{"formula": "a-InGaZnO4 at a low density of 5.24 g/cm³", "case": "O atom (bonded to 1 In and 2 Zn; to 2 In and 2 Zn without the defect; 3.08 Å from the defect) at an O vacancy (charge +2; the missing O was bonded to 3 In and 1 Zn; nearest metals In at 2.4 Å, In at 2.6 Å, Zn at 2.8 Å, In at 3.2 Å and Zn at 3.3 Å)", "xc": "LAK on r²SCAN geometries", "remark": "such values missed their lab check; a learned potential made the glass; includes a lasting rearrangement of the glass", "C_Q (e²qQ/h) of ¹⁷O [MHz]": 4.35}